GaAl5N4P2 (P3m1) by DFT-PBEsol => ΔE_f -0.85 eV/atom
hexagonal calcium nitride (P63/mmc) by MACE-MPA-0 (machine-learned potential) => ΔE_f -0.74 eV/atom; vs experimental value: Ca3N2 (pseudo-hexagonal): formation enthalpy -105 kcal/mol (298 K)
tetragonal Ga4GeP2Se (I-42m) by DFT-r2SCAN => ΔE_f -0.43 eV/atom
tetragonal Cu2Sc2Sr3O5Te2 (I4/mmm) by MACE-MPA-0+D3(BJ) (machine-learned potential) => ΔE_f -2.44 eV/atom
hexagonal RuWHfC (P-6m2) by OFR2 => ΔE_f -0.31 eV/atom
tetragonal InScN2 (P4/nmm) by SOGGA11 => ΔE_f -0.73 eV/atom
tetragonal SnHg2GeP4 (I-4) by DFT (LDA) => ΔE_f 0.00 eV/atom
tetragonal ZnAu2LaSi (I-4m2) by DFT-HSE06 (remark: doubtful: it includes the strain energy of another functional's geometry) => ΔE_f -0.61 eV/atom
cubic AlCo2Sc (Fm-3m) by RPA@PBEsol (remark: doubtful: it includes the strain energy of another functional's geometry) => ΔE_f -0.44 eV/atom
tetragonal Ba4AsTe2I (I4/mmm) by PET-OMAD-S (machine-learned potential) => ΔE_f -1.60 eV/atom
ZnTeO4 (P2/c) by RPA@r2SCAN => ΔE_f -1.33 eV/atom
HfRuTiSi2 (I-4m2) by DFT-r2SCAN => ΔE_f -0.70 eV/atom